Calculations on HfZnPd$_6$ (P4/mmm) with PET-OMat-S (machine-learned potential) yield a G$_{VRH}$ of 54.28 GPa, a Young's modulus (Voigt–Reuss–Hill average) of 145.9 GPa, an elastic stiffness c11 of 203.0 GPa, an elastic stiffness c12 of 134.8 GPa, an elastic stiffness c13 of 136.2 GPa and an elastic stiffness c33 of 183.1 GPa.
Calculations on Ge$_2$SSe (Pmn2$_1$) with r²SCAN+rVV10 yield a length of lattice vector a of 3.706 Å, a length of lattice vector b of 10.74 Å, a unit-cell parameter c of 4.486 Å, a D$_{calc}$ of 4.769 g/cm^3 and a ⟨d$_{NN}$⟩ of 2.481 Å.
With r2SCAN, we obtain for PdInF6 (P21/c) a density of states within about 0.4 eV of the Fermi energy of 0.217 states/eV per atom and an E − E(P$\bar{1}$ ordering) of -59.93 meV atom⁻¹.
With r2SCAN, we obtain for Ta$_2$Ru$_5$Co (P4/mmm) ((100)-plane biaxial strain: +3%, cell clamped out of plane) a ⟨d$_{NN}$⟩ of 2.728 Å, a d$_{min}$(Ru–first shell) of 2.714 Å and a longest Ru bond length in the first coordination shell of 2.829 Å.